Computed values

At the r2SCAN level, a neutral Nb-on-Al antisite (site 2 of 2) in Nb12Al3Sn (space group Pmmm) (32-atom cell) shows a near-Fermi-level density of states (DOS, window half-width ≈ 0.4 eV) of 0.994 states/eV per atom.

At the PBEsol level, Ni3Cu4 (space group I4/mmm) shows a near-Fermi-level density of states (DOS, window half-width ≈ 0.4 eV) of 0.973 states/eV per atom, an electron spin polarization in an energy window around E_F of -23.49 % and a highest spin magnetic moment among all atomic sites of 0.413 Bohr magnetons.

According to r²SCAN+rVV10, Ga substituting for Mg (site 2 of 2) in Mg2ZnWO6 (space group R3) (1 in 8) has a net μ_spin per cell of 1 Bohr magnetons and a highest spin magnetic moment among all atomic sites of 0.163 Bohr magnetons.

According to HISS, a (001)-oriented ZrTiGe surface (space group #139) (22.3 Å thin film) has a near-Fermi-level density of states (DOS, window half-width ≈ 0.2 eV) of 0.693 states/eV per atom.

At the r2SCAN level, a (10-10)-oriented ScZr2N3 surface (space group #164) (8.3 Å thin film) shows an E_vac − E_F of 3.99 eV.

According to HSE06, a (001)-oriented BaCrO4 surface (space group #63) (11.9 Å thin film) has a ⟨d_NN⟩ of 1.802 angstrom, a slab thickness d between the centres of the outermost atoms of 10.53 angstrom and a shortest interatomic distance of 1.609 angstrom.

According to PET-OMat-S (machine-learned potential), La3Pt2NiIn3 (space group #189) has a compression modulus of 79 GPa.

At the r2SCAN level, Ru substituting for Sn in SnS2 (space group I41/amd) (1 in 8) shows a unit-cell parameter a of 7.354 angstrom, a unit-cell parameter c of 10.36 angstrom, an avg. dopant–NN distance (6 neighbors) of 2.402 angstrom and a relative change in volume per atom of -1.456 %.

At the r²SCAN+D4 level, a (110)-oriented Fr2Te3 surface (space group #36) (6.9 Å thin film) shows a VBM depth below vacuum of 4.07 eV.

At the r²SCAN+D3(BJ)-ATM level, the S_i^{0} defect in BaCuAsS4 (space group #82) (pure-element reservoirs, 28-atom supercell) shows a formation energy E_f of -0.27 eV.

At the HSEsol level, the (010) surface of GaAl4P4As (space group Cm) (7.8 Å film) shows a VBM depth below vacuum of 6.12 eV.

At the MACE-MPA-0 (machine-learned potential) level, the V_As^{0} defect in BaHfAs2 (space group #166) (pure-element reservoirs, 28-atom supercell) shows a formation energy E_f of 2.31 eV.

According to PBEsol, Zr2Co3Si4 (space group #64) (remark: without LO-TO splitting) has an ω_max(Γ) of 438 cm⁻¹.

At the PBEsol level, CrAlB (space group P2/m) shows a unit-cell parameter a of 2.849 angstrom, a b of 2.848 angstrom, a unit-cell parameter c of 8.509 angstrom, a density ρ of 4.379 g cm⁻³, a ⟨d_NN⟩ of 2.071 angstrom and a mean bond length at the Cr site for 6-fold coordination of 2.129 angstrom.

At the r2SCAN level, a (100)-oriented Ir3Pt surface (space group #139) (5.8 Å thin film) shows a surface energy σ of 2.81 J m⁻².

At the LDA level, a neutral V vacancy in VBr2I (space group Cmcm) (32-atom cell) shows a near-Fermi-level density of states (DOS, window half-width ≈ 0.4 eV) of 0.689 states/eV per atom, an electron spin polarization in an energy window around E_F of 89.24 %, a net μ_spin per cell of 10.87 Bohr magnetons and a highest spin magnetic moment among all atomic sites of 2.021 Bohr magnetons.

According to r2SCAN, ordered PbSe0.125S0.125Te0.75 (space group #2) has a density ρ of 7.958 g cm⁻³, a ⟨d_NN⟩ of 3.143 angstrom, a unit-cell parameter a of 7.863 angstrom, a b of 9.070 angstrom, a unit-cell parameter c of 9.070 angstrom and a mean bond length at the S site for 6-fold coordination of 3.065 angstrom.

At the r2SCAN level, the Ni_Zn defect in ordered Mg1.5Zn0.5ScAu (space group #115) (1 of 4 replaced) shows a unit-cell parameter a of 4.684 angstrom, a unit-cell parameter c of 6.723 angstrom, an avg. dopant–NN distance (8 neighbors) of 2.766 angstrom and a relative change in volume per atom of -0.690 %.

According to HSE06, a sheet of Ge2SeTe (space group Pmc21) (2 layers) (remark: doubtful: the cells may differ in a second way, such as a distortion that only some of them made, so their differences needn't come from the stated change) has an electron affinity χ of 3.44 eV.

According to SG4, the (010) surface of CaLa2ZrO6 (space group P21/c) (12.0 Å film) has a VBM depth below vacuum of 5.16 eV.

At the MACE-MPA-0 (machine-learned potential) level, Zn2MnNbO6 (space group #1) shows an atomic volume of 11.4 Å3/atom.

According to PET-OMat-S (machine-learned potential), the Li_Cu defect in L12 PdCu3 (space group #221) (1 of 24 replaced) has a substitutional energy of -0.50 eV.

According to MACE-MPA-0 (machine-learned potential), the V_Nb^{0} defect (site 2 of 2) in HfTaNbN3 (space group #156) (pure-element reservoirs, 48-atom supercell) has a formation energy E_f of 2.12 eV.

At the r²SCAN+D3(BJ) level, an isolated sheet of Nb2Sn3S7Se3 (space group #8) (1-layer) shows a VBM depth below vacuum of 5.72 eV.